Within DFT-LDA, La2AsP (P4/mmm, no. 123) is found to have an energy of mixing from LaP and LaAs in the Fm-3m structure of 7.280 meV/atom.